Simulation summary

Within r2SCAN+rVV10, Ag2S5 (space group C2) is found to have a total magnetic moment per atom of 0.00 μB/atom. GaAgLu2 (space group Fm-3m) was studied in r²SCAN, where its total magnetic moment per atom equals 0.00 μB/atom. La2O5C (space group C2/c) was studied in SCAN, where its total magnetic moment per atom equals 0.00 μB/atom. Within r²SCAN, ordered Hf0.5Ti0.5O2 (space group I-4m2) is found to have a total magnetic moment per atom of 0.00 μB/atom. antiperovskite SnLa3C was studied in r2SCAN+rVV10, where its total magnetic moment per atom equals 0.00 μB/atom. KSbO3 (space group Pm-3m) was studied in r2SCAN+rVV10, where its total magnetic moment per atom equals 0.00 μB/atom. Within r²SCAN, NaCl-type ZrS is found to have a total magnetic moment per atom of 0.00 μB/atom. Hg6Al(BF4)As2Te2F4 (space group P3m1) was studied in r2SCAN+rVV10, where its total magnetic moment per atom equals 0.00 μB/atom. Within HSE06, ordered Sr0.5Ca1.5NF (space group P-4m2) is found to have a total magnetic moment per atom of 0.00 μB/atom. Within r2SCAN+rVV10, WZn3O6 (space group Pa-3) is found to have a total magnetic moment per atom of 0.00 μB/atom. RhVO4 (space group I41md) was studied in r2SCAN+U, where its total magnetic moment per atom equals 0.00 μB/atom. Within r²SCAN, InKH4 (space group Pnma) is found to have a total magnetic moment per atom of 0.00 μB/atom. Ga2CuMg (space group Cmcm) was studied in r²SCAN, where its total magnetic moment per atom equals 0.00 μB/atom. Within r²SCAN, Co7CaSi3 (space group I4/mmm) (remark: the magnetic order is undecided) is found to have a total magnetic moment per atom of 0.04 μB/atom. RbLa4InSb2Te2 (space group R-3m) was studied in r2SCAN+rVV10, where its total magnetic moment per atom equals 0.00 μB/atom. Within r²SCAN, W2HfO6 (space group Pnma) is found to have a total magnetic moment per atom of 0.00 μB/atom. double perovskite WFeBa2O6 (space group Fm-3m) was studied in r²SCAN, where its total magnetic moment per atom equals 0.40 μB/atom. tetragonal SnSrO3 was studied in HSE06, where its total magnetic moment per atom equals 0.00 μB/atom. ZnCd6Hg2Te3Se6 (space group Imm2) was studied in r2SCAN+rVV10, where its total magnetic moment per atom equals 0.00 μB/atom. GaZn4Pt5Ba6K2CsC12 (space group P-6m2) was studied in r2SCAN+rVV10, where its total magnetic moment per atom equals 0.00 μB/atom. Within r2SCAN+U+rVV10, Ni4Li2O5 (space group P-3m1) is found to have a total magnetic moment per atom of 0.00 μB/atom. CoScCrO4 (space group Imma) was studied in r²SCAN, where its total magnetic moment per atom equals 0.00 μB/atom. AuPd3S4 (space group Cmmm) was studied in r²SCAN, where its total magnetic moment per atom equals 0.00 μB/atom. Within HSE06+D3, HgCdGeS4 (space group I-4) is found to have a total magnetic moment per atom of 0.00 μB/atom. Within r²SCAN, InBiSr2O6 (space group P21/c) is found to have a total magnetic moment per atom of 0.00 μB/atom. AlSc4N3 (space group Pmmn) was studied in r²SCAN (remark: the magnetic order is undecided), where its total magnetic moment per atom equals 0.06 μB/atom. GaRh8Nb8Ge7 (space group F-43m) was studied in r²SCAN, where its total magnetic moment per atom equals 0.00 μB/atom. Mn2O5Te (space group P-1) was studied in r2SCAN+U+rVV10, where its total magnetic moment per atom equals 0.00 μB/atom. Within r²SCAN, HfRhTe (space group P4/nmm) is found to have a total magnetic moment per atom of 0.00 μB/atom. Ho5Tm3Ir2Ga2 (space group F-43m) was studied in r²SCAN (remark: 4f moments left out), where its total magnetic moment per atom equals 0.00 μB/atom. Sr4LiB3N6 (space group Im-3m) was studied in r2SCAN+rVV10, where its total magnetic moment per atom equals 0.00 μB/atom. Pd44Fe15B (space group P4/m) was studied in r²SCAN, where its total magnetic moment per atom equals 1.10 μB/atom.